(10-10)-plane 180° domain wall of wz-Zn0.833Cd0.167O, IDB* boundary (zigzag), random-alloy model with 216 sites, one configuration only | r2SCAN+rVV10 | Zn mean bond length (domain interior): 1.972 Å | Cd mean bond length (domain interior): 2.170 Å | mean bond length of Zn at the wall: 1.970 Å | mean bond length of Cd at the wall: 2.175 Å
α-PbO2-type TiO2 with 1 Zn for Ti and 1 W for Ti in 8 formula units, lowest arrangement found, stress-free, space group C2 | r2SCAN+rVV10 (remark: not checked against measurements; the α-PbO2-type cell's phonons weren't tested) | average distance from Zn to its bonded neighbors: 2.057 Å | Zn-site ECoN: 5.5 | average distance from Ti to its bonded neighbors: 1.937 Å | Ti-site ECoN: 5.4 | average distance from W to its bonded neighbors: 1.900 Å | W-site ECoN: 5.7
the 180° domain wall on (10-10) in wurtzite ZnO, the zigzag inversion boundary IDB*, at -2% biaxial strain across the polar axis | r2SCAN+rVV10 | Zn mean bond length (domain interior): 1.954 Å | mean bond length of Zn at the wall: 1.950 Å | average Zn bond length at the saddle point of domain-wall motion: 1.944 Å
(11-20)-plane 180° domain wall of wz-Zn0.833Cd0.167O, (11-20) armchair IDB, one 240-site random-alloy cell | r2SCAN+rVV10 | Zn mean bond length (domain interior): 1.972 Å | Cd mean bond length (domain interior): 2.169 Å | mean bond length of Zn at the wall: 1.971 Å | mean bond length of Cd at the wall: 2.167 Å
(10-10)-plane 180° domain wall of wz-Zn0.750Be0.250O, IDB* boundary (zigzag), random-alloy model with 216 sites, one configuration only | r2SCAN+rVV10 | Zn mean bond length (domain interior): 1.960 Å | Be mean bond length (domain interior): 1.691 Å | mean bond length of Zn at the wall: 1.960 Å | mean bond length of Be at the wall: 1.677 Å
α-PbO2-type TiO2 with 2 Zn for Ti and 2 O vacancies in 8 formula units, energetically preferred among sampled configurations, mechanically free, P1 structure | r2SCAN+rVV10 (remark: not checked against measurements; the α-PbO2-type cell is probably only metastable; the α-PbO2-type cell is partly reconstructed; the α-PbO2-type cell's phonons weren't tested) | average distance from Zn to its bonded neighbors: 1.941 Å | Zn-site ECoN: 3.9 | average distance from Ti to its bonded neighbors: 1.925 Å | Ti-site ECoN: 5.4